Computed values

[HSE06 on r2SCAN geometries] low-density amorphous InGaZnO4 (5.24 g/cm³), O atom (bonded to 2 In and 1 Zn; to 2 In, 1 Ga and 1 Zn without the defect; 3.53 Å from the defect) at an O vacancy holding two H (charge +2; as one H on metal and a hydroxyl; the missing O was bonded to 2 In and 2 Zn; nearest metals Zn at 1.9 Å, Zn at 2.0 Å, In at 2.3 Å, In at 2.7 Å and Ga at 3.5 Å) (remark: such values missed their lab check; a learned potential made the glass): ¹⁷O quadrupole coupling C_Q (eQV_zz/h) = 4.91 MHz